We ran r2SCAN on Pd2Cu3Zn4In (space group P4/mmm) and found that its mass density is 9.39 g/cm3, its energy relative to competing phases is 37 meV atom⁻¹, its atomisation energy per atom is 3.08 eV per atom and its D(EF) is 0.30 per eV per atom.